First-principles data

| Formula | Symmetry | Method | Bulk modulus [GPa] |
|---|---|---|---|
| Sn3GeTe3Se | R3m, #160 | PET-OMat-S (machine-learned potential) | 28 |